{"formula": "clean ZrN(100)", "case": "ordered monolayer of the carboxylic acid C7H6O2 (R-COOH → RCOO* + ½ H2, R = phenyl), coverage 3.18 molecules nm⁻², 1 per surface cell", "xc": "optB88-vdW on rev-vdW-DF2 geometries", "remark": "not checked against measurements; noisy by about 0.05 eV", "WF of the uncoated surface [eV]": 2.70}
{"formula": "BCl3/diamond(100)-2×1 (bare, symmetric dimers)", "case": "coverage 0.99 per nm², reacted: split into BCl2 (on C) and Cl (on C), 1 B-Cl bond opened", "xc": "ωB97M-V//r2SCAN+rVV10", "remark": "the same calculation in r2SCAN+rVV10 missed its lab check; other products may be lower", "adsorption energy with surface reaction, referenced to the gas-phase molecule (exothermic negative) [eV]": -2.98}
{"formula": "(10-14)-oriented MnCl2 surface", "case": "reaction Mn* + Cl* + iPrOH(g) → Mn(OiPr)* + HCl(g) at a top Mn atom (originally bonded to 5 Cl), 1.58 nm^2 surface supercell", "xc": "ωB97M-V//r2SCAN+rVV10", "remark": "not checked against measurements", "reaction energy of the ligand's uptake [eV]": 0.44}
{"formula": "zinc blende aluminum monophosphide", "case": "Ni_i center, charge-neutral", "xc": "DFT (r2SCAN)", "remark": "rough, as an atom is too loosely held to be harmonic", "onsite force constant Φii of the nickel atom along any direction [eV/Å²]": 1.2}